First-principles data

When Mg4Mo2O9 (space group C2/c) is calculated with HSE06, of the electrons alone, at long wavelengths, the birefringence is 0.084 and the refractive index is 2.009. When rhombohedral Rh4Cu (space group R-3m, No. 166) is calculated with DFT (r2SCAN), the magnetic moment is 0.0 μB per atom. When orthorhombic Au2SiO3 (space group Cmcm, No. 63) is calculated with DFT (r2SCAN), the shear modulus is 29 GPa and the Young's modulus is 73 GPa. When orthorhombic Sr3Bi2O (space group Cmcm, No. 63) is calculated with r²SCAN, with independent particles, the film's extinction coefficient k at 193 nm is 1.56 and the film's refractive index n at 193 nm is 1.13. When RhSbAs (space group P21/c) is calculated with DFT (r2SCAN), the magnetic moment is 0.0 μB per atom. We ran r²SCAN, with independent particles on MnFe5Al6 (space group Cmmm) and found that its film's extinction coefficient k at 193 nm is 2.53, its film's refractive index n at 193 nm is 1.64 and its thickness for an optical density of 3 at 193 nm is 42 nm. When cubic Y4PtCd (space group F-43m, No. 216) is calculated with DFT (r2SCAN), the magnetic moment is 0.0 μB per atom. When monoclinic Sc6AsS3 (space group C2/m, No. 12) is calculated with DFT (r2SCAN), the bulk modulus is 80 GPa. We ran DFT (r2SCAN) on LuCuO2 (space group P63/mmc) and found that its magnetic moment is 0.0 μB per atom. When monoclinic Zn2GeSiN4(10-1) surface (space group P21, No. 4) is calculated with DFT (r2SCAN) (remark: may be polar), the surface energy is 2.1 J/m². When orthorhombic iron diboride (space group Pnma, No. 62) (gap: own, wavelength: 365, period: 100, width: 30, height: 150) is calculated with r²SCAN, with independent particles, the film's refractive index n at 365 nm is 3.48 and the film's extinction coefficient k at 365 nm is 2.55. When tetragonal CsLa2Ti2NbO10(103) surface (space group P4mm, No. 99) is calculated with DFT (r2SCAN), the surface energy is 1.0 J/m².